With DFT-r2SCAN, we obtain for Zr2Pt2GaBi (I-42d) a direction-averaged hole mass mh (harmonic mean) of 0.452 mₑ. Calculations on ScPbIO6 (P312) with DFT (LDA) yield a direction-averaged hole mass mh (harmonic mean) of 0.646 mₑ. Calculations on orthorhombic CoPSe (Pca2₁) with DFT-PBEsol (remark: doubtful) yield a direction-averaged hole mass mh (harmonic mean) of 0.455 mₑ. Calculations on monoclinic Mo₃Se₃STe₂ (Cm) with rVV10 yield a direction-averaged hole mass mh (harmonic mean) of 1.066 mₑ, a Hill-averaged shear modulus GH of 28.93 GPa, an E_VRH of 71.92 GPa, a maximum zone-centre vibrational frequency of the computational cell of 365.6 cm^-1, a Mo₃S₄Te₂–Mo₃Se₄Te₂ mixing energy (Cm endmembers as reference) of 4.364 meV atom⁻¹ and a Poisson's ratio from the Hill-averaged bulk and shear moduli of 0.243. With r²SCAN+D4, we obtain for KRb5Br6 (Cm) (remark: doubtful) a direction-averaged hole mass mh (harmonic mean) of 1.600 mₑ. Calculations on monoclinic Li₃AlGa₂O₆ (C2/m) with DFT-PBEsol yield a direction-averaged hole mass mh (harmonic mean) of 1.615 mₑ, a Hill-averaged shear modulus GH of 88.41 GPa, an E_VRH of 218.6 GPa, a maximum zone-centre vibrational frequency of the computational cell of 603.2 cm^-1, a LiAlO₂–LiGaO₂ mixing energy (R3̄m endmembers as reference) of 7.138 meV atom⁻¹ and a Poisson's ratio from the Hill-averaged bulk and shear moduli of 0.236. Calculations on a sheet of HfSn2S3Se3 (R3) (1 layer) with rVV10 yield a direction-averaged hole mass mh (harmonic mean) of 0.200 mₑ. Calculations on trigonal W₂AlInO₈ (P3̄m1) with DFT-PBEsol yield a direction-averaged hole mass mh (harmonic mean) of 2.041 mₑ. Calculations on orthorhombic BaSrAl₄S₄Se₄ (C222) with WC yield a direction-averaged hole mass mh (harmonic mean) of 0.753 mₑ and a BaAl₂S₂Se₂–SrAl₂S₂Se₂ mixing energy (Cccm endmembers as reference) of 2.614 meV atom⁻¹. With AM05, we obtain for CuAg3Bi2O6 (Pc) (remark: doubtful) a direction-averaged hole mass mh (harmonic mean) of 1.825 mₑ. With DFT-r2SCAN, we obtain for trigonal CsScCdCl₆ (P312) (remark: doubtful) a direction-averaged hole mass mh (harmonic mean) of 6.643 mₑ. With rVV10, we obtain for a sheet of AsSe2 (C2/m) (2 layers) a direction-averaged hole mass mh (harmonic mean) of 0.303 mₑ. With DFT-PBEsol, we obtain for monoclinic Al₃Ga₅C₆ (Pm) (remark: doubtful: it relaxed to a cell whose proportions differ from the given one's by over 8%) a direction-averaged hole mass mh (harmonic mean) of 0.459 mₑ, a median photon energy of the optical transitions of 4.941 eV and an Al₄C₃–Ga₄C₃ mixing energy (R3̄m endmembers as reference) of 9.906 meV atom⁻¹. With DFT-HSE06, we obtain for CaPb3Ge2O8 (C2) (remark: doubtful) a direction-averaged hole mass mh (harmonic mean) of 1.506 mₑ. With DFT-r2SCAN, we obtain for cubic TaOsSb (F4̄3m) a direction-averaged hole mass mh (harmonic mean) of 0.539 mₑ. Calculations on cubic BaSrZnSeO₆ (F4̄3m) with DFT-HSE06 (remark: doubtful) yield a direction-averaged hole mass mh (harmonic mean) of 1.246 mₑ.